DFT results

At the HSE level, a neutral nitrogen interstitial defect (Nᵢ) in CoCu₃Ni₄ in P2/m, No. 10 (supercell size: 32 atoms) shows an electronic DOS in a window of about ±0.4 eV centered on the Fermi energy of 0.227 states/eV per atom and a maximum site-projected spin moment of 2.187 μB.
At the r²SCAN level, a bismuth-for-tungsten substitution (Bi_W) in monoclinic zinc tungstate (site fraction 1/8) shows a total spin moment ms of the cell of 1 μB and a maximum site-projected spin moment of 0.128 μB.
According to r2SCAN+D3(BJ), S₅TeW₃ in Cm, No. 8 has an avg. distance from S to its 3 NNs of 2.409 angstrom.
At the GGA-PBEsol level, a tin-for-niobium substitution (Sn_Nb) in EuKNaNbO₅ in P4/nmm, No. 129 (site fraction 1/4) shows an a of 5.636 angstrom, a c-axis lattice parameter of 8.303 angstrom, a ⟨d⟩ from the doped site to its 5 NNs of 2.016 angstrom and a relative change in mean atomic volume of 0.529 %.
According to rVV10, a sulfur-for-bromine substitution (S_Br) in BrISc in P2₁/m, No. 11 (site fraction 1/8) has a substitution energy of -0.74 eV.
At the HSE level, a gold-for-platinum substitution (Au_Pt) in LaMg₂Pt₂ in I4/mmm, No. 139 (site fraction 1/10) shows an electronic DOS in a window of about ±0.4 eV centered on the Fermi energy of 0.402 states/eV per atom.
According to r²SCAN, the (10-10) face of MgRh₃Y₂ in P-3m1, No. 164 (thickness t = 4.0 Å) has an avg. NN distance rNN of 2.604 angstrom, a film thickness (nucleus to nucleus) of 4.220 angstrom and a minimum nearest-neighbour distance of 2.492 angstrom.
According to LDA, a neutral Ge vacancy (next to 3 Ge and 1 Si) in SnGe5Si8 in Cm (42-atom cell) (remark: doubtful: a label or description may not fit the structure that was computed) has a total spin moment ms of the cell of 0.498 μB and a maximum site-projected spin moment of 0.076 μB.